| Compound | Space group | Case | Theory | Remark | Result |
|---|---|---|---|---|---|
| (010) intermetallic MnFe5Co2 surface | Cmm2, orthorhombic | 3.9 Å film | GGA-PBEsol | doubtful | density of states within about 0.2 eV of the Fermi level 1.011 states/eV per atom; spin polarisation near the Fermi level -34.32 %; largest spin moment on one atom 2.710 μB |
| GeSi2 | P2/m, monoclinic | - | HSE | - | computed widest gap near the Fermi level 1.097 eV; computed gap between filled and empty levels 1.097 eV |
| (100) intermetallic Fe2Pd6Cu surface | Fmmm, orthorhombic | 7.8 Å film | GGA-PBEsol | - | work function 4.9 eV |
| CaNi2F6 (calcium nickel fluoride) | C2/m, monoclinic | - | r²SCAN | - | largest spin moment on one atom 1.756 μB; median energy of the optical transitions 13.36 eV |
| (110) intermetallic CoPt3Cu2 surface | Pmm2, orthorhombic | 8.7 Å film | r²SCAN | - | surface energy 1.6 J/m2 |
| MgTi4InC2 (magnesium titanium indium carbide) | P-6m2, hexagonal | - | r²SCAN | - | lattice constant a 3.113 Å; lattice constant c 14.55 Å |
| La2PdAs (lanthanum palladium arsenide) | Cmcm, orthorhombic | neutral V_Pd center, 32-atom cell, from the pure elements | GGA-PBEsol | - | formation energy 1.7 eV |
| intermetallic MgCoPd6 | P4/mmm, tetragonal | Pt_Pd center (next to 4 Mg and 8 Pd), 1 in 24 | BEEF-vdW | - | density of states within about 0.4 eV of the Fermi level 1.062 states/eV per atom; spin polarisation near the Fermi level -34.78 %; net spin moment of the cell 12.3 μB; largest spin moment on one atom 2.011 μB |